With DFT (r2SCAN), we obtain for a Zn atom (neighbours O at 1.97, 1.98, 2.11 and 2.31 Å; H at 1.74 Å; nearest metal Ga at 2.78 Å; 1.74 Å from the defect) at an O vacancy holding one H (charge +1; as H on metal; the missing O was bonded to 1 In and 2 Zn; nearest metals Zn at 1.8 Å, In at 2.2 Å, Zn at 2.9 Å, Ga at 3.1 Å and Ga at 3.2 Å) in amorphous InGaZnO4 of low density (5.24 g/cm³) (remark: such values missed their lab check; a learned potential made the glass) a ⁶⁷Zn quadrupolar coupling constant C_Q of 20.1 MHz and an asymmetry η$_Q$ of the quadrupole coupling tensor of 0.39.